Relaxed structures from a DFT study of one CH4 molecule on free-standing monolayer h-BN with a 16-atom hole (four rings, fused as in pyrene) whose 10 rim atoms each carry one H; the relaxed defect's two sides differ

They can include metastable forms, forms that only their symmetry keeps from distorting, and reference structures, such as a clean host or a free molecule. Many lattices were held, and may come from another functional. Learned potentials proposed many of the starting structures, and made any amorphous part.

A sheet (56 B, 1 C, 14 H and 56 N atoms), relaxed in r2SCAN+rVV10:
127
Lattice="19.9864 0 0 -9.9932 17.3087 0 0 0 14" pbc="T T F"
H 18.942 0.567 6.208
H 16.617 1.942 6.242
B 15.585 2.54 6.32
H 0.629 3.003 6.319
H 18.12 3.01 6.255
N -1.867 4.017 6.295
N 15.609 3.964 6.35
B -0.62 4.7 6.35
B 16.869 4.689 6.346
H 16.449 0.111 6.385
B 14.368 0.354 6.417
N 14.365 1.807 6.384
B 13.112 2.524 6.441
N 0.626 4.011 6.354
B 1.875 4.681 6.445
B 14.362 4.69 6.423
N -3.122 6.132 6.412
N -0.62 6.143 6.417
B -1.87 6.854 6.44
N 5.584 16.916 6.412
B 11.869 0.356 6.498
N 11.868 1.801 6.488
H 2.139 1.884 6.528
B 3.149 2.523 6.537
B 10.622 2.521 6.528
N 3.131 3.95 6.502
N 10.621 3.964 6.535
N 13.116 3.965 6.453
B 4.379 4.684 6.542
B 11.868 4.686 6.507
N 1.881 6.127 6.481
N 4.378 6.125 6.548
N 11.87 6.126 6.535
N 14.366 6.129 6.469
B 3.126 6.847 6.528
B 13.12 6.847 6.524
B 0.63 6.853 6.469
B 15.618 6.85 6.467
N -4.369 8.292 6.524
N -1.871 8.295 6.5
N 0.63 8.294 6.513
B -3.119 9.013 6.534
B -0.62 9.014 6.525
B 1.878 9.012 6.544
B 4.374 13.336 6.548
N 1.873 14.78 6.543
N 4.364 14.773 6.508
N 6.834 14.761 6.493
H 7.709 15.262 6.474
B 3.122 15.5 6.506
B 5.615 15.495 6.469
N 0.627 16.945 6.541
N 3.122 16.945 6.47
B 4.389 0.374 6.62
B 6.876 0.36 6.612
B 9.373 0.357 6.567
N 4.388 1.806 6.586
N 6.881 1.803 6.597
N 9.374 1.8 6.561
B 5.641 2.53 6.586
B 8.13 2.523 6.58
N 5.63 3.967 6.574
N 8.126 3.964 6.58
B 6.879 4.688 6.582
B 9.374 4.685 6.567
N 6.876 6.127 6.587
N 9.373 6.126 6.581
B 5.625 6.848 6.576
B 8.124 6.847 6.593
B 10.622 6.845 6.574
N 3.128 8.29 6.551
N 5.626 8.289 6.586
N 8.123 8.288 6.606
N 10.622 8.286 6.601
N 13.12 8.288 6.569
B 4.376 9.011 6.575
B 6.874 9.011 6.6
B 9.372 9.004 6.614
B 11.872 9.004 6.604
B 14.369 9.011 6.569
N 9.372 10.446 6.63
N 11.872 10.445 6.638
N -5.619 10.452 6.614
N -3.119 10.454 6.581
N -0.621 10.455 6.562
N 1.878 10.454 6.565
N 4.377 10.453 6.582
N 6.877 10.453 6.602
B -4.367 11.174 6.615
B -1.87 11.176 6.584
B 0.628 11.175 6.57
B 3.126 11.174 6.573
B 5.626 11.176 6.587
B 8.125 11.172 6.615
B 10.622 11.155 6.648
B 13.119 11.17 6.646
N -4.367 12.612 6.646
N -1.87 12.617 6.606
N 0.627 12.617 6.578
N 3.125 12.614 6.564
N 5.627 12.615 6.569
N 8.137 12.619 6.607
B -3.119 13.339 6.631
B -0.621 13.338 6.591
B 1.877 13.337 6.562
B 6.877 13.343 6.558
B 9.382 13.317 6.649
N -3.115 14.783 6.635
N -0.621 14.781 6.588
B -1.869 15.502 6.607
B 0.627 15.501 6.557
N -1.87 16.947 6.599
N -4.375 16.955 6.637
H -6.663 17.127 6.629
N -6.878 12.617 6.681
N 10.623 12.602 6.672
B -5.615 13.337 6.677
B 11.863 13.317 6.697
H -8.171 14.511 6.726
H 9.431 14.512 6.667
N -5.571 14.754 6.693
H -6.442 15.257 6.708
B -4.367 15.501 6.657
C 19.238 0.45 7.253
H -9.788 17.233 7.296
H -0.648 1.428 7.723
H 8.489 17.186 7.792

A sheet (56 B, 1 C, 14 H and 56 N atoms), relaxed in r2SCAN+rVV10:
127
Lattice="19.9864 0 0 -9.9932 17.3087 0 0 0 14" pbc="T T F"
H -0.537 1.306 6.19
H 8.371 17.218 6.338
H 10.103 17.044 6.721
C 19.237 0.404 6.766
B 4.384 0.377 7.4
B 6.871 0.363 7.443
N 4.384 1.809 7.409
N 6.875 1.806 7.445
H 2.134 1.886 7.391
B 3.144 2.526 7.41
B 5.636 2.533 7.432
N 3.126 3.953 7.435
N 5.625 3.97 7.445
B 4.373 4.687 7.448
N -5.578 14.758 7.44
N -3.121 14.786 7.45
H -6.45 15.261 7.439
B -4.373 15.504 7.435
N -4.381 16.958 7.422
H -6.668 17.13 7.377
B 9.367 0.36 7.497
N 9.368 1.803 7.493
B 8.124 2.526 7.468
B 10.616 2.524 7.52
H 0.621 3.002 7.47
H 18.114 3.006 7.503
N -1.873 4.014 7.498
N 0.618 4.011 7.464
N 8.12 3.968 7.47
N 10.615 3.966 7.505
N 13.11 3.967 7.548
B -0.627 4.699 7.478
B 1.868 4.683 7.452
B 6.873 4.691 7.462
B 9.368 4.688 7.485
B 11.862 4.688 7.516
B 14.357 4.691 7.539
B 16.863 4.688 7.521
N -3.128 6.133 7.5
N -0.627 6.144 7.475
N 1.874 6.129 7.461
N 4.372 6.128 7.466
N 6.87 6.131 7.476
N 9.366 6.129 7.486
N 11.864 6.129 7.497
N 14.36 6.131 7.508
B 10.615 6.849 7.492
B 13.113 6.85 7.497
B -1.877 6.856 7.483
B 0.623 6.854 7.47
B 3.12 6.85 7.471
B 5.619 6.851 7.482
B 8.118 6.85 7.49
B 15.612 6.852 7.498
N -4.376 8.294 7.484
N -1.878 8.298 7.476
N 0.623 8.297 7.476
N 3.122 8.293 7.49
N 5.619 8.293 7.507
N 8.117 8.291 7.512
N 10.615 8.29 7.498
N 13.113 8.291 7.489
B -3.126 9.016 7.476
B -0.627 9.016 7.476
B 1.872 9.015 7.49
B 4.369 9.014 7.514
B 6.868 9.014 7.529
B 9.365 9.008 7.519
B 11.865 9.008 7.497
B 14.362 9.014 7.483
N 11.864 10.449 7.508
N -5.627 10.456 7.478
N -3.127 10.457 7.469
N -0.628 10.458 7.479
N 1.871 10.457 7.507
N 4.37 10.456 7.547
B -4.375 11.177 7.47
B -1.877 11.179 7.472
B 0.622 11.178 7.498
B 3.119 11.177 7.542
B 10.615 11.159 7.543
B 13.111 11.175 7.493
N -6.886 12.621 7.494
N -4.375 12.616 7.462
N -1.877 12.621 7.469
N 0.62 12.62 7.509
B -5.623 13.341 7.465
B -3.126 13.342 7.459
B -0.628 13.341 7.489
B 11.856 13.321 7.54
N -0.628 14.784 7.493
B -1.875 15.505 7.468
B 0.62 15.504 7.532
N -1.876 16.95 7.467
N 0.62 16.948 7.534
B 11.863 0.359 7.576
N 11.861 1.803 7.563
N 14.359 1.809 7.645
B 13.106 2.526 7.585
B 15.581 2.541 7.63
N 15.604 3.964 7.562
N 9.365 10.45 7.551
N 6.87 10.456 7.571
B 5.618 11.178 7.583
B 8.118 11.175 7.588
N 3.117 12.617 7.573
N 5.619 12.617 7.633
N 8.13 12.621 7.642
N 10.616 12.605 7.571
B 1.869 13.34 7.55
B 4.366 13.338 7.626
B 9.376 13.32 7.629
H -8.178 14.516 7.556
N 1.866 14.782 7.569
B 3.114 15.502 7.624
N 3.114 16.947 7.631
B 14.36 0.357 7.686
H 16.616 1.945 7.674
B 6.868 13.345 7.682
H 9.425 14.514 7.662
N 4.355 14.775 7.665
B 5.604 15.497 7.738
H 16.438 0.114 7.81
H 19.043 0.664 7.809
N 6.823 14.762 7.763
H 7.698 15.263 7.801
N 5.573 16.919 7.769

A sheet (56 B, 1 C, 14 H and 56 N atoms), relaxed in r2SCAN+rVV10:
127
Lattice="19.9864 0 0 -9.9932 17.3087 0 0 0 14" pbc="T T F"
H 8.574 17.155 6.156
H -0.862 1.526 6.292
H 0.261 0.183 6.631
C 19.215 0.523 6.714
B 9.342 13.352 7.342
H -8.21 14.547 7.313
H 9.391 14.546 7.3
N 6.835 10.489 7.436
N 9.331 10.482 7.418
N 11.83 10.482 7.446
B 5.584 11.212 7.443
B 8.084 11.207 7.409
B 10.581 11.191 7.408
N 10.582 12.637 7.36
N -6.919 12.653 7.412
N 5.585 12.651 7.427
N 8.096 12.655 7.379
B -5.657 13.374 7.437
B 6.835 13.379 7.404
B 11.823 13.353 7.358
N -5.613 14.791 7.435
N 6.792 14.799 7.417
H -6.485 15.294 7.42
H 7.667 15.3 7.415
H 16.411 0.149 7.498
B 4.348 0.411 7.522
B 6.835 0.397 7.5
B 9.332 0.394 7.507
B 11.829 0.392 7.528
B 14.329 0.391 7.544
N 6.84 1.839 7.513
N 9.333 1.837 7.515
N 11.828 1.837 7.546
B 5.601 2.567 7.537
B 8.089 2.56 7.515
B 10.581 2.557 7.532
N 5.59 4.004 7.546
N 8.085 4.001 7.517
N 10.581 4 7.535
B 6.838 4.725 7.525
B 9.333 4.721 7.519
N 6.835 6.164 7.513
N 9.332 6.163 7.507
N 11.829 6.163 7.545
B 5.584 6.885 7.523
B 8.083 6.884 7.496
B 10.581 6.882 7.511
N 3.086 8.326 7.543
N 5.584 8.326 7.495
N 8.082 8.324 7.471
N 10.581 8.323 7.483
N 13.079 8.324 7.53
B 1.837 9.049 7.55
B 4.334 9.048 7.503
B 6.833 9.047 7.466
B 9.331 9.041 7.456
B 11.831 9.04 7.486
B 14.328 9.048 7.537
N -5.661 10.489 7.498
N -3.161 10.491 7.535
N -0.662 10.492 7.541
N 1.836 10.49 7.514
N 4.335 10.489 7.474
B -4.409 11.211 7.501
B -1.912 11.212 7.525
B 0.587 11.211 7.516
B 3.085 11.21 7.485
B 13.077 11.207 7.451
N -4.409 12.649 7.472
N -1.912 12.654 7.5
N 0.586 12.653 7.496
N 3.083 12.651 7.472
B -3.161 13.375 7.483
B -0.663 13.375 7.497
B 1.835 13.374 7.485
B 4.332 13.372 7.452
N -3.157 14.819 7.48
N -0.663 14.818 7.494
N 1.832 14.816 7.49
N 4.323 14.81 7.463
B -4.409 15.538 7.468
B -1.91 15.538 7.49
B 0.586 15.538 7.498
B 3.082 15.536 7.491
B 5.574 15.533 7.457
N -4.417 16.991 7.49
N -1.912 16.983 7.496
N 0.586 16.981 7.51
N 3.082 16.981 7.522
N 5.545 16.954 7.497
H -6.704 17.164 7.525
N 4.348 1.843 7.553
N 14.326 1.842 7.607
H 2.099 1.921 7.633
B 3.109 2.56 7.609
B 13.073 2.56 7.584
N 3.091 3.988 7.63
N 13.076 4.001 7.598
B 4.338 4.721 7.58
B 11.828 4.722 7.559
B 14.322 4.725 7.637
N 1.84 6.164 7.637
N 4.337 6.162 7.563
N 14.325 6.165 7.613
B 0.589 6.89 7.644
B 3.085 6.884 7.58
B 13.079 6.884 7.563
B 15.577 6.887 7.625
N -4.411 8.328 7.582
N -1.912 8.332 7.611
N 0.589 8.331 7.593
B -3.161 9.05 7.577
B -0.662 9.05 7.583
H 16.58 1.975 7.739
B 15.546 2.574 7.685
N 15.569 3.999 7.699
B 1.834 4.719 7.68
B 16.828 4.724 7.732
N -3.163 6.168 7.677
N -0.661 6.18 7.694
B -1.911 6.891 7.664
H 18.924 0.534 7.767
H 0.588 3.041 7.798
H 18.078 3.047 7.844
N 0.585 4.048 7.766
N -1.908 4.054 7.804
B -0.661 4.737 7.76

A sheet (56 B, 10 H and 56 N atoms), relaxed in r2SCAN+rVV10:
122
Lattice="19.9864 0 0 -9.9932 17.3087 0 0 0 14" pbc="T T F"
H 18.116 3.019 6.627
H 0.63 3.012 6.698
N -1.869 4.025 6.681
N 0.625 4.019 6.742
B -0.621 4.707 6.746
H 16.618 1.94 6.755
B 15.585 2.54 6.819
N 15.608 3.966 6.801
B 16.867 4.693 6.768
N -3.124 6.137 6.844
N -0.622 6.149 6.837
N 14.366 1.808 6.915
H 2.137 1.887 6.92
B 3.148 2.526 6.941
B 13.112 2.526 6.939
N 3.13 3.954 6.914
N 13.116 3.967 6.92
B 1.874 4.686 6.854
B 14.361 4.692 6.878
N 1.879 6.131 6.913
N 14.365 6.132 6.916
B -1.872 6.859 6.874
B 0.628 6.857 6.907
B 15.616 6.854 6.914
B 4.387 0.376 7.048
B 11.868 0.358 7.021
B 14.369 0.357 7.001
N 4.386 1.808 7.001
N 6.879 1.805 7.037
N 9.373 1.803 7.026
N 11.868 1.803 6.986
B 5.639 2.532 7.012
B 8.128 2.525 7.027
B 10.621 2.523 7
N 5.628 3.969 7
N 8.124 3.967 7.02
N 10.62 3.966 6.992
B 4.377 4.687 6.969
B 6.877 4.69 7.021
B 9.372 4.687 7.017
B 11.867 4.688 6.967
N 4.376 6.128 6.994
N 6.874 6.13 7.042
N 9.371 6.128 7.039
N 11.868 6.129 6.993
B 5.623 6.85 7.041
B 10.62 6.848 7.042
B 13.118 6.85 6.984
B 3.124 6.851 6.981
N -4.371 8.295 6.985
N -1.873 8.299 6.954
N 0.628 8.298 6.977
N 3.126 8.292 7.033
N 13.118 8.29 7.043
B -3.121 9.017 7.001
B -0.622 9.017 6.994
B 1.876 9.015 7.031
B 14.367 9.013 7.048
N 3.122 16.947 7.033
H -6.664 17.128 7.045
H 16.448 0.116 7.056
B 6.874 0.362 7.068
B 9.371 0.36 7.05
B 8.122 6.849 7.064
N 5.624 8.291 7.084
N 8.121 8.289 7.107
N 10.62 8.288 7.092
B 4.374 9.013 7.082
B 6.872 9.012 7.122
B 9.37 9.005 7.131
B 11.871 9.005 7.102
N -5.621 10.454 7.114
N -3.122 10.457 7.065
N -0.623 10.458 7.052
N 1.876 10.456 7.078
N 4.375 10.455 7.123
B -4.369 11.176 7.113
B -1.872 11.178 7.076
B 0.626 11.178 7.078
B 3.124 11.176 7.112
N -1.873 12.62 7.107
N 0.625 12.619 7.1
N 3.122 12.616 7.127
B -3.122 13.341 7.131
B -0.624 13.341 7.102
B 1.874 13.34 7.109
B 4.371 13.338 7.147
N -3.117 14.785 7.126
N -0.623 14.784 7.096
N 1.871 14.782 7.094
N 4.362 14.776 7.123
B -4.37 15.504 7.141
B -1.871 15.505 7.099
B 0.625 15.504 7.08
B 3.121 15.502 7.084
B 5.613 15.498 7.13
N -1.873 16.949 7.077
N 0.626 16.947 7.051
N 5.583 16.92 7.066
N -4.378 16.957 7.092
N 9.37 10.446 7.19
N 11.87 10.446 7.17
N 6.874 10.454 7.166
B 5.623 11.177 7.161
B 8.123 11.172 7.205
B 10.621 11.154 7.217
B 13.117 11.171 7.175
N -6.879 12.617 7.236
N -4.369 12.614 7.155
N 5.624 12.616 7.181
B -5.617 13.339 7.202
B 6.874 13.344 7.214
N -5.573 14.756 7.202
N 6.83 14.764 7.194
H -6.445 15.259 7.221
H 7.706 15.263 7.209
N 8.134 12.619 7.251
N 10.621 12.599 7.29
B 9.381 13.314 7.31
B 11.863 13.315 7.304
H -8.17 14.508 7.371
H 9.429 14.508 7.373

A sheet (56 B, 10 H and 56 N atoms), relaxed in r2SCAN+rVV10:
122
Lattice="19.9864 0 0 -9.9932 17.3087 0 0 0 14" pbc="T T F"
B 4.384 0.377 6.819
N 4.384 1.81 6.821
H 2.136 1.886 6.782
B 3.145 2.526 6.808
B 5.637 2.533 6.85
H 0.624 3.006 6.811
N 0.618 4.013 6.825
N 3.126 3.954 6.829
B -0.626 4.701 6.849
B 1.869 4.685 6.836
H -6.667 17.13 6.792
B 6.871 0.363 6.875
B 9.366 0.36 6.936
N 6.875 1.806 6.871
N 9.368 1.803 6.926
B 8.124 2.526 6.896
B 10.616 2.524 6.949
H 18.112 3.009 6.862
N -1.873 4.016 6.863
N 5.625 3.97 6.86
N 8.12 3.968 6.895
N 10.615 3.966 6.932
B 4.374 4.688 6.855
B 6.874 4.691 6.884
B 9.368 4.688 6.913
B 11.863 4.688 6.938
B 14.357 4.691 6.945
B 16.863 4.689 6.905
N -3.128 6.133 6.896
N -0.627 6.145 6.866
N 1.874 6.13 6.861
N 4.372 6.128 6.878
N 6.87 6.131 6.899
N 9.367 6.129 6.914
N 11.864 6.129 6.921
N 14.361 6.13 6.917
B 10.615 6.849 6.92
B 13.113 6.85 6.916
B -1.877 6.857 6.883
B 0.624 6.856 6.872
B 3.12 6.851 6.882
B 5.619 6.851 6.902
B 8.118 6.85 6.917
B 15.612 6.852 6.905
N -4.376 8.294 6.899
N -1.878 8.298 6.89
N 0.623 8.298 6.894
N 3.121 8.293 6.911
N 5.619 8.293 6.933
N 8.117 8.291 6.94
N 10.615 8.29 6.929
N 13.113 8.291 6.912
B -3.126 9.016 6.896
B -0.627 9.017 6.898
B 1.872 9.016 6.916
B 4.369 9.014 6.941
B 9.365 9.008 6.949
B 11.865 9.007 6.926
B 14.362 9.014 6.905
N 11.864 10.449 6.937
N -5.627 10.456 6.904
N -3.127 10.458 6.9
N -0.628 10.459 6.913
N 1.871 10.457 6.946
B -4.375 11.177 6.901
B -1.877 11.179 6.909
B 0.621 11.178 6.94
B 13.111 11.174 6.921
N -6.886 12.621 6.923
N -4.375 12.616 6.896
N -1.877 12.621 6.913
B -5.623 13.341 6.894
B -3.127 13.342 6.899
B -0.629 13.341 6.939
N -5.578 14.758 6.865
N -3.122 14.786 6.89
N -0.629 14.784 6.943
H -6.45 15.261 6.858
B -4.373 15.504 6.866
B -1.876 15.505 6.912
N -1.877 16.95 6.907
N -4.38 16.958 6.85
B 11.862 0.358 7.01
N 11.862 1.803 6.991
B 13.107 2.526 7.003
B 15.582 2.541 7.025
N 13.111 3.967 6.963
N 15.605 3.964 6.955
B 6.868 9.014 6.957
N 9.365 10.449 6.98
N 4.37 10.455 6.981
N 6.87 10.455 7
B 3.119 11.176 6.982
B 5.618 11.178 7.016
B 8.118 11.174 7.016
B 10.615 11.158 6.972
N 0.62 12.62 6.961
N 3.116 12.616 7.018
N 10.616 12.605 6.999
B 1.869 13.34 7
B 11.856 13.321 6.97
H -8.177 14.515 6.988
N 1.865 14.782 7.017
B 0.62 15.504 6.979
N 0.62 16.947 6.976
B 14.36 0.356 7.105
N 14.36 1.809 7.055
H 16.618 1.944 7.058
N 5.619 12.616 7.067
N 8.13 12.621 7.068
B 4.365 13.337 7.065
B 6.868 13.343 7.11
B 9.376 13.319 7.054
H 9.425 14.513 7.085
N 4.354 14.774 7.103
B 3.114 15.502 7.064
N 3.114 16.947 7.064
H 16.437 0.114 7.218
N 6.822 14.761 7.186
H 7.697 15.26 7.215
B 5.604 15.496 7.164
N 5.572 16.918 7.186
